## Ni2FeSn (Fm-3m), (331) surface
r2SCAN meta-GGA results
E_surf: 1.55 J m⁻²

## Mo2B2O9 (Pm, No. 6), (100) facet
r2SCAN meta-GGA results
E_surf: 0.30 J m⁻²